Task: estimate the DFT-r2SCAN result for Al₃InP₂SbAs [Amm2, no. 38] (pressure: 4.5 GPa).
Answer: longest distance from In to its first shell of neighbours 2.655 Å and change in volume -5.552 %

Q: What does DFT-r2SCAN give for RbK2InCl4 [P2/m] (+0.75% biaxial strain in the (001) plane)?
A: The longest distance from In to its first shell of neighbours is 3.241 Å and the strain normal to the (001) plane is -0.943 %.

Task: estimate the DFT-r2SCAN result for InNaCs₂I₄ [P2/m, no. 10] ((001) biaxial strain, ε = +2%).
Answer: longest distance from In to its first shell of neighbours 3.543 Å and strain normal to the (001) plane -2.385 %

Q: What does DFT-r2SCAN give for Al₂InNP₂ [Imm2, no. 44] (pressure: 4 GPa)?
A: The longest distance from In to its first shell of neighbours is 2.504 Å and the change in volume is -3.504 %.